crystal, space group, theory, remark, alloy formation energy referenced to the Fm3̄m phases of nickel and ruthenium [meV per atom]
NiRu, P4/mmm, DFT (r2SCAN), doubtful: it includes the strain energy of another functional's geometry, 126.4